## Langmuir–Hinshelwood step H<sub>2</sub>* + Cl* → HCl* + H* on Cl-precovered (6.9 Cl per nm²) Al/Rh-terminated RhAl(110), surface cell area 1.01 nm²
r²SCAN+rVV10//rev-vdW-DF2 results
remark: the same calculation in rev-vdW-DF2 missed its lab check on clean surfaces' barriers; an adsorbed state may be short-lived
reverse activation barrier from the separately adsorbed products: 0.69 eV

## [WO(C<sub>6</sub>H<sub>6</sub>O<sub>7</sub>)(OH)(H<sub>2</sub>O)] in water, distorted octahedral, doublet, ligand bound by 1 alcohol OH and 2 carboxyl O, protonated at carboxyl O and coordinated alcohol O; ligand, in any protonation state: citrate
ωB97M-V/SMD//B3LYP-D4 with no outer waters results
spin population on W: 0.95

## SiO<sub>2</sub>-covered 4H-SiC(1-100), C vacancy (charge 0; 3.7 Å into the 4H-SiC from the interface; nearest its centre are Si at 1.8 Å, Si at 1.9 Å and Si at 1.9 Å) in a stack
PBEsol on HSE06 geometries results
remark: atoms' shifts narrowly missed their lab check; one small model of the interface
initial-state Si 2p binding-energy shift caused by the defect (one atom 3.1 Å from the defect's centre): 0.00 eV
initial-state C 1s binding-energy shift caused by the defect (mean over 3 atoms 3.2 Å from the defect's centre, the lower in value of 2 sorts there): -0.07 eV
initial-state C 1s binding-energy shift caused by the defect (one atom 3.2 Å from the defect's centre, the higher in value of 2 sorts there): -0.01 eV

## a free-standing (100) film of 6 cation layers cut from β (C2/m) Ga2O3, indexed on a 12.2 × 3.0 × 5.8 Å cell, 2×1 cell, bare, doped with 1 Sc for Ga per 35 Å² cell, dopants in the second cation layer
r²SCAN+rVV10 results
remark: not checked against measurements
mean change on doping in the bond vectors of cation layer 1 (counted from the face near the dopants): 0.03 Å
mean change on doping in the bond vectors of cation layer 2 (counted from the face near the dopants): 0.07 Å
mean change on doping in the bond vectors of cation layer 3 (counted from the face near the dopants): 0.03 Å
mean change on doping in the bond vectors of cation layer 4 (counted from the face near the dopants): 0.01 Å
mean change on doping in the bond vectors of cation layer 5 (counted from the face near the dopants): 0.00 Å
mean change on doping in the bond vectors of cation layer 6 (counted from the face near the dopants): 0.00 Å

## 6-atom Nb cluster on bare distorted cubic TaN(100)
DFT (PBEsol) results
remark: a soft, vacancy-free slab, unlike the real crystal; the same calculation in r2SCAN+rVV10 missed its lab check; reactions weren't searched for, so a lower one may exist
energy of a form that breaks surface bonds, relative to the lowest intact form: -0.54 eV

## m-zirconium(IV) oxide, aluminum-scandium pair (AlZr–ScZr), charge -1, spin 1/2, about C1 symmetry, nucleus: O with 3 Zr at 2.05 to 2.19 Å, 2.77 Å from the atom with the most spin
DD-PBE0 on HSE06 geometries results
remark: this charge is never the stable one
isotropic ¹⁷O hyperfine coupling a: -7.71 MHz
axial ¹⁷O hyperfine coupling b (A∥ = a + 2b): -6.48 MHz
quadrupole coupling eQVzz/h of ¹⁷O: 1.02 MHz
net spin on the atom (in its Voronoi cell): 0.036 electrons

## low quartz (silicon(IV) oxide), hafnium-nitrogen pair (HfSi–NO), q = +1, S = 1, approximate C1 symmetry
PBEsol on HSE06 geometries results
remark: such values missed their lab check; not corrected for spin contamination; values under 150 MHz may be the supercell's
zero-field splitting D (spin-spin part only): 44669 MHz
size of the zero-field splitting E (spin-spin part only): 138 MHz

## CH<sub>3</sub>CHOH(ads) on Pt(111)
rev-vdW-DF2 results
shortest bond from adsorbate C to surface Pt: 2.13 Å
C-H bond length within the adsorbate: 1.10 Å
C-C bond length within the adsorbate: 1.50 Å
C-O bond length within the adsorbate: 1.38 Å
O-H bond length within the adsorbate: 0.98 Å